(101) surface of α-cristobalite SiO₂ with 4.9 F/nm², etch step (*O)2SiF2 + F(g) → (*O)SiF3 + *O• (F• breaking the Si-O back bond, from the Si side; once the site has reacted with 1 HF), 1.63 nm² cell by r2SCAN+rVV10 (remark: this method missed its lab check on barriers; a barrierless path may exist; a structure isn't fully relaxed; semilocal DFT tends to lower or remove radicals' barriers) -> transition-state energy relative to the separated reactants -0.31 eV